{"formula": "step in which adsorbed Mo(C₂H₅)Br₃ and adsorbed H react to give adsorbed MoBr₃ and adsorbed C₂H₆ on Mo(110)", "xc": "harmonic transition-state theory on optB88-vdW//rev-vdW-DF2", "remark": "the same calculation in rev-vdW-DF2 missed its lab check on barriers; a reactant or product has no intact minimum; further bonds break past the saddle", "log10 of the forward rate constant in s⁻¹ (200 °C, per site at unit coverages)": 2.0, "log10 of the forward rate constant in s⁻¹ (300 °C, per site at unit coverages)": 4.0, "log10 of the forward rate constant in s⁻¹ (400 °C, per site at unit coverages)": 5.4}
{"formula": "step in which adsorbed CCH₂CH₂C and adsorbed O react to give adsorbed CCH₂CHC and adsorbed OH on Ir(211)", "xc": "harmonic transition-state theory on RPBE//rev-vdW-DF2", "log10 of the forward rate constant in s⁻¹ (200 °C, per site at unit coverages)": -0.9, "log10 of the forward rate constant in s⁻¹ (300 °C, per site at unit coverages)": 1.5, "log10 of the forward rate constant in s⁻¹ (400 °C, per site at unit coverages)": 3.3, "log10 of the backward rate constant in s⁻¹ (300 °C, per site at unit coverages)": 3.0}
{"formula": "the reaction CHCHCHCCCHO* → CHCHCHCCCO* + H* on Ru(10-11)", "xc": "harmonic transition-state theory on rev-vdW-DF2", "remark": "this method missed its lab check on barriers", "log10 of the forward rate constant in s⁻¹ (200 °C)": 4.1, "log10 of the forward rate constant in s⁻¹ (300 °C)": 5.8, "log10 of the forward rate constant in s⁻¹ (400 °C)": 7.0, "log10 of the backward rate constant in s⁻¹ (300 °C, per site at unit coverages)": 5.1}
{"formula": "reaction Mo((CH3)3CN)* → Mo(CH3C(CH2)(CH3)N)* + H* on Mo/Si-terminated tetragonal MoSi2(110)", "xc": "harmonic transition-state theory on optB88-vdW//rev-vdW-DF2", "remark": "the same calculation in rev-vdW-DF2 missed its lab check on barriers; the barrier may be too low, as DFT didn't follow the whole path", "log10 of the forward rate constant in s⁻¹ (200 °C)": -0.3, "log10 of the forward rate constant in s⁻¹ (300 °C)": 1.9, "log10 of the forward rate constant in s⁻¹ (400 °C)": 3.5, "log10 of the backward rate constant in s⁻¹ (300 °C, per site at unit coverages)": 3.9}
{"formula": "the reaction SiClOC(CH3)(CHC(CH3)(O))* → acac* + SiCl* on Si-terminated CoSi2(111)", "case": "acac: acetylacetonate", "xc": "harmonic transition-state theory on RPBE//rev-vdW-DF2", "log10 of the forward rate constant in s⁻¹ (200 °C)": 2.5, "log10 of the forward rate constant in s⁻¹ (300 °C)": 4.4, "log10 of the forward rate constant in s⁻¹ (400 °C)": 5.7, "log10 of the backward rate constant in s⁻¹ (300 °C, per site at unit coverages)": 0.4}
{"formula": "the reaction CH2N(C)CHC* → CH2NC* + CHC* on Ni-terminated δ-Ni2Si(100) (axes b < a < c)", "xc": "harmonic transition-state theory on RPBE//rev-vdW-DF2", "log10 of the forward rate constant in s⁻¹ (200 °C)": 4.9, "log10 of the forward rate constant in s⁻¹ (300 °C)": 6.4, "log10 of the forward rate constant in s⁻¹ (400 °C)": 7.4, "log10 of the backward rate constant in s⁻¹ (300 °C, per site at unit coverages)": -3.8}
{"formula": "Al(CH₃)ClI* → Al(CH₃)Cl* + I* on the Al-terminated Al₃Ti(110) surface", "xc": "harmonic transition-state theory on r²SCAN+rVV10//rev-vdW-DF2", "remark": "the same calculation in rev-vdW-DF2 missed its lab check on barriers", "log10 of the forward rate constant in s⁻¹ (200 °C)": 12.0, "log10 of the forward rate constant in s⁻¹ (300 °C)": 12.0, "log10 of the forward rate constant in s⁻¹ (400 °C)": 12.0, "log10 of the backward rate constant in s⁻¹ (300 °C, per site at unit coverages)": 12.0, "log10 of the reaction probability per collision from the gas (300 °C)": 0.0}
{"formula": "reaction Ti(N(CH3)2)Cl2* → Ti(N(CH3)2)Cl* + Cl* on N/Ti-terminated TiN(100)", "xc": "harmonic transition-state theory on optB88-vdW//rev-vdW-DF2", "remark": "the same calculation in rev-vdW-DF2 missed its lab check on barriers", "log10 of the forward rate constant in s⁻¹ (200 °C)": 2.7, "log10 of the forward rate constant in s⁻¹ (300 °C)": 4.4, "log10 of the forward rate constant in s⁻¹ (400 °C)": 5.7, "log10 of the backward rate constant in s⁻¹ (300 °C, per site at unit coverages)": 9.8}
{"formula": "surface step Ta(CH₃)(ads) → Ta(ads) + CH₃(ads) on TaSi₂(101̄2) with Si termination", "xc": "harmonic transition-state theory on RPBE//rev-vdW-DF2", "remark": "an earlier saddle may be higher; no saddle, and the path may rise further", "log10 of the forward rate constant in s⁻¹ (200 °C)": 4.1, "log10 of the forward rate constant in s⁻¹ (300 °C)": 5.5, "log10 of the forward rate constant in s⁻¹ (400 °C)": 6.4, "log10 of the backward rate constant in s⁻¹ (300 °C, per site at unit coverages)": 13.1}
{"formula": "CH₃CH₂CH* dissociation to CH₃CH₂C* + H* at the (211) surface of rhodium", "xc": "harmonic transition-state theory on optB88-vdW//rev-vdW-DF2", "remark": "the same calculation in rev-vdW-DF2 missed its lab check on barriers", "log10 of the forward rate constant in s⁻¹ (200 °C)": 10.4, "log10 of the forward rate constant in s⁻¹ (300 °C)": 10.8, "log10 of the forward rate constant in s⁻¹ (400 °C)": 11.1, "log10 of the backward rate constant in s⁻¹ (300 °C, per site at unit coverages)": 5.8}
{"formula": "reaction Ta(N(CH3)2)4* → Ta(N(CH3)2)3* + N(CH3)2* on N-terminated ε-TaN(10-11)", "xc": "harmonic transition-state theory on rev-vdW-DF2", "remark": "this method missed its lab check on barriers", "log10 of the forward rate constant in s⁻¹ (200 °C)": 12.6, "log10 of the forward rate constant in s⁻¹ (300 °C)": 12.6, "log10 of the forward rate constant in s⁻¹ (400 °C)": 12.7, "log10 of the backward rate constant in s⁻¹ (300 °C, per site at unit coverages)": -4.0}
{"formula": "reaction Ru(dmbd)(CO)2* → Ru(dmbd)(CO)* + CO* on Al-terminated RuAl(100)", "case": "dmbd: 2,3-dimethylbutadiene", "xc": "harmonic transition-state theory on r²SCAN+rVV10//rev-vdW-DF2", "remark": "the same calculation in rev-vdW-DF2 missed its lab check on barriers", "log10 of the forward rate constant in s⁻¹ (200 °C)": 7.4, "log10 of the forward rate constant in s⁻¹ (300 °C)": 8.1, "log10 of the forward rate constant in s⁻¹ (400 °C)": 8.5, "log10 of the backward rate constant in s⁻¹ (300 °C, per site at unit coverages)": 6.6}
{"formula": "the reaction CHCHC(CHC)CHC* → CCHCCHC* + C2H2* on Ni(111)", "xc": "harmonic transition-state theory on r²SCAN+rVV10//rev-vdW-DF2", "remark": "the same calculation in rev-vdW-DF2 missed its lab check on barriers", "log10 of the forward rate constant in s⁻¹ (200 °C)": 3.0, "log10 of the forward rate constant in s⁻¹ (300 °C)": 4.8, "log10 of the forward rate constant in s⁻¹ (400 °C)": 6.0, "log10 of the backward rate constant in s⁻¹ (300 °C, per site at unit coverages)": 3.9}
{"formula": "elementary step MoO(NH₂)(OH)* → MoO(H₂O)(NH)* on β-Mo₂N(001) with Mo/N termination", "xc": "harmonic transition-state theory on RPBE//rev-vdW-DF2", "log10 of the forward rate constant in s⁻¹ (200 °C)": 3.7, "log10 of the forward rate constant in s⁻¹ (300 °C)": 5.5, "log10 of the forward rate constant in s⁻¹ (400 °C)": 6.7, "log10 of the backward rate constant in s⁻¹ (300 °C)": 8.7}
{"formula": "SiI₃CH₃_ad → SiI₂CH₃_ad + I_ad on PtSi (011) (Si-terminated, axes b < a < c)", "xc": "harmonic transition-state theory on r²SCAN+rVV10//rev-vdW-DF2", "remark": "the same calculation in rev-vdW-DF2 missed its lab check on barriers", "log10 of the forward rate constant in s⁻¹ (200 °C)": 11.8, "log10 of the forward rate constant in s⁻¹ (300 °C)": 12.0, "log10 of the forward rate constant in s⁻¹ (400 °C)": 12.2, "log10 of the backward rate constant in s⁻¹ (300 °C, per site at unit coverages)": -4.3, "log10 of the reaction probability per collision from the gas (300 °C)": -0.1}
{"formula": "the reaction SiI4* → SiI3* + I* on Si-terminated NiSi2(111)", "xc": "harmonic transition-state theory on r²SCAN+rVV10//rev-vdW-DF2", "remark": "the same calculation in rev-vdW-DF2 missed its lab check on barriers; an adsorbate has partly split", "log10 of the forward rate constant in s⁻¹ (200 °C)": 11.4, "log10 of the forward rate constant in s⁻¹ (300 °C)": 11.5, "log10 of the forward rate constant in s⁻¹ (400 °C)": 11.6}